HSE06 run on MoPO₅ (space group P4/n) finished: computed energy of the lowest unoccupied state relative to the highest occupied state = 2.414 eV, largest on-site spin moment = 0.895 Bohr magnetons
r2SCAN run on SnC (space group P63mc), neutral C vacancy (site 2 of 2), 32-atom cell, C-rich finished: formation energy E_f = 0.79 eV
PBEsol run on Pd₂SiGe (space group P2₁), (001)-oriented surface, 21.4 Å film finished: workfunction = 4.59 eV
PBE+D4 run on Cd₂HgS₃ (space group P3m1), V_S× center (site 1 of 6), 36-atom cell, from the pure elements (remark: doubtful: it includes the strain energy of another functional's geometry) finished: formation energy E_f = 1.21 eV
rev-vdW-DF2 run on BiCrS₂Br₂ (space group Pmm2), sheet, 1 layer finished: spin polarization near the Fermi level = 99.99 %, largest on-site spin moment = 2.952 Bohr magnetons
PBE run on Zr₄C₃N (space group Pm3̄m), C_N× center, 32-atom cell finished: electronic density of states near the Fermi level (within about 0.4 eV) = 0.204 states/eV per atom
WC run on NbMo, (100) film, about 8 Å thick, with Ta for the outermost Mo finished: computed band gap Eg = 0.00 eV
MACE-MPA-0 (machine-learned potential) run on Ta₂NbCN₂ (space group Amm2), (010)-oriented surface, 4.6 Å film finished: γ_surf = 2.76 J/m2
MACE-MPA-0 (machine-learned potential) run on GaSc2N3 (space group P-3m1), Cd substituting for Ga, 1 in 4 finished: substitutional energy = 2.32 eV
PBE run on La₂Cu₂In (space group P4/mbm) finished: formation energy = -0.35 eV/atom
PET-MAD-S 1.6 (machine-learned potential) run on Zr₂CN (space group P4/mmm) finished: formation energy = -1.57 eV/atom
HSEsol run on WS2, neutral W vacancy in a sheet, 36-atom cell finished: electron affinity = 5.30 eV